With our DFT code (r2SCAN), we obtain for gallium-doped Si–25% Ge alloy grown at 600 °C with a dopant concentration of 10^20.11 cm⁻³ a decimal logarithm of the hole number density per cubic centimetre of 20.11, a thermal ionisation energy of the acceptor of 0.0320 eV and a dopant supersaturation of 0.0754 eV. With r2SCAN+rVV10, we obtain for PdTl2 (space group Fm-3m, cubic) a formation energy from the elements of -0.1 eV atom⁻¹. With GGA-PBE, we obtain for the (10-11) surface of YbB2 (space group P6/mmm) a vacuum work function of 3.0 eV. With r2SCAN meta-GGA, we obtain for ordered Rb0.5K0.5I (space group Fm-3m, cubic) a mass per unit volume of 3.77 g/cm3, an E_compound − E_competing phases of 47 meV atom⁻¹ and an E_coh per atom of 2.70 eV atom⁻¹. With r2SCAN meta-GGA, we obtain for Hf3Mn3BAs2 (space group P-62m, hexagonal) a volume of 15 Å³ per atom. With r2SCAN meta-GGA, we obtain for Al3IrO6 (space group R3, rhombohedral) a formation energy from the elements of -2.6 eV atom⁻¹. With GGA-PBE, we obtain for Ca2Ir2Ge (space group Immm, orthorhombic) a formation energy from the elements of -0.6 eV atom⁻¹. Calculations on ZnNiF6 (space group P312, trigonal) with DD-RSH-CAM yield a bandgap calculated with the DD-RSH-CAM functional of 7.91 eV. Calculations on Ca-doped CuScO2 (10^19.3 cm⁻³) grown at 700 °C with an anion share of 0.6 and a Cu share of 1 with VASP (PBEsol with hybrid band edges) yield a decimal logarithm of the hole number density per cubic centimetre of 17.53 and a dopant supersaturation of -0.112 eV. Calculations on the (010) surface of TbNiAl2 (space group Cmcm, orthorhombic) with RPBE (remark: on (010), with the saddle 0.20 eV below the gas) yield a RPBE energy barrier for dissociative chemisorption of N2(g) of 0.00 eV. With r2SCAN+rVV10, we obtain for the (001) surface of BaBiO2I (space group P4/nmm, tetragonal) a depth of the valence band maximum below the vacuum level in semilocal DFT of 6.86 eV and a χ (semilocal DFT) of 5.22 eV. Calculations on the (3-1-21) surface of Er3Pt2 (space group R-3) with r2SCAN meta-GGA yield a vacuum work function of 3.4 eV. Calculations on NaZnGaF6 (space group Pc, monoclinic) with r2SCAN meta-GGA yield a formation energy from the elements of -2.8 eV atom⁻¹. With r2SCAN meta-GGA, we obtain for the (110) surface of Ta3Si (space group P42/n, tetragonal) (remark: on (110), with the saddle 0.58 eV below the gas) a r2SCAN activation energy for H2 dissociation from the gas phase of 0.00 eV. With HSE (33% exact exchange) defect energies with mass action, we obtain for Li-doped CuGaSe2 (10^17.2 cm⁻³) grown at 915 °C with an anion share of 1 and a Cu share of 1 a common logarithm of the compensating charge per cubic centimetre of 17.64 and a dopant supersaturation of -1.02 eV. Calculations on Ni2TlP2 (space group I4/mmm, tetragonal) with r2SCAN meta-GGA yield a mass per unit volume of 6.98 g/cm3, an E_compound − E_competing phases of 109 meV atom⁻¹, an E_coh per atom of 3.91 eV atom⁻¹ and a DOS at the Fermi level of 0.44 per eV per atom.